r2SCAN+rVV10 gives the band of the antisymmetric deformation of CH3 bonded to N (mixed with the antisymmetric deformation of CH3 bonded to C; scissor of CH2 bonded to C and N; 6 modes per cell) at the reacting site after the step O-H* + Hf(NEtMe)4 → O-Hf(NEtMe)3* + HNEtMe on amorphous SiO<sub>2</sub> surface with 4.1 OH groups per nm² (1.5 nm² supercell) (remark: one small patch, and a learned potential made the glass; the product may have lower forms) a share of the assigned vibration in the band of 69 %.
r2SCAN+rVV10 predicts that the band of the rock of CH3 bonded to C (mixed with the N-C stretch of CH3 bonded to N; the lower in wavenumber of 2 such; one mode per cell) at the reacting site after the step Si-H* + Hf(NEtMe)4 → Si-NEtMe* + HfH(NEtMe)3 on Si(100)-(2×1):H with one H bonded to each Si of every dimer (1.2 nm² supercell) (remark: the product may have lower forms) has a share of the assigned vibration in the band of 22 %.